Compound; Case; Functional; Remark; Ionisation energy [eV]
Zn₂PI; two-dimensional crystal; DFT (PBE); doubtful; 4.36